Formula	Space group	Functional	Remark	Result
CaAg2ZrF8	Pmmm	DFT (r2SCAN)	-	enthalpy of formation -3.10 eV per atom
C12H10N2O7S2Zn2	P-1	r²SCAN+rVV10	-	ratio of bulk modulus to shear modulus 2.37; longitudinal speed of sound 3.87 km/s; transverse acoustic velocity 2.01 km/s; Debye sound velocity v_D 2.25 km/s; Debye temperature 311 K; minimal lattice thermal conductivity (k_min) 0.94 W m-1 K-1
Zn2GeF6	P-31m	DFT (r2SCAN)	-	ratio of bulk modulus to shear modulus 3.24; longitudinal speed of sound 5.14 km/s; transverse acoustic velocity 2.40 km/s; Debye sound velocity v_D 2.70 km/s; Debye temperature 344 K; minimal lattice thermal conductivity (k_min) 1.0 W m-1 K-1
Ca2Zn3Al	Fmmm	DFT (r2SCAN)	-	calcium 3d density of states at the Fermi energy per eV per calcium atom 0.62; zinc 3d density of states at the Fermi energy per eV per zinc atom 0.009; aluminum 3p density of states at the Fermi energy per eV per aluminum atom 0.87
YBe13	Fm-3c	DFT (r2SCAN)	metallic, and in good metals electrons carry most of the heat	ratio of bulk modulus to shear modulus 0.86; longitudinal speed of sound 10.6 km/s; transverse acoustic velocity 7.15 km/s; Debye sound velocity v_D 7.80 km/s; Debye temperature 1098 K; minimal lattice thermal conductivity (k_min) 3.1 W m-1 K-1
La6ScMg5	Cmmm	DFT (r2SCAN)	-	electric field gradient (EFG) V_zz at scandium nuclei 0.37 ×10²¹ V/m²; EFG asymmetry parameter η at the Sc site 0.24; magnitude of e²qQ/h at the Sc site 1.96 MHz; highest Sc NQR frequency 0.417 MHz
Pd2PtAgAu4	P4/mmm	DFT (r2SCAN)	-	reflectivity at 450 nm 50 %; reflectivity at 550 nm 56 %; reflectivity at 633 nm 63 %; reflectivity at 650 nm 64 %
PdCrTiO6	P42nm	DFT (r2SCAN)	-	electron effective mass m_n* (density of states) 2.6 m_0; N_c at 300 K 1e+20 cm⁻³; separation between the lowest conduction band and the next one of the same spin 0.08 eV; m_h* 2.3 m_0; m_dh* 3.3 m_0; effective DOS N_v (T = 300 K) 1.5e+20 cm⁻³